Q: What does GGA-PBEsol give for Si2CGe [Cm]?
A: The E<sub>f</sub> is 0.29 eV per atom.

Q: What does GGA-PBEsol give for ordered In<sub>0.125</sub>Al<sub>0.875</sub>N [P3m1, trigonal]?
A: The E<sub>f</sub> is -1.28 eV per atom.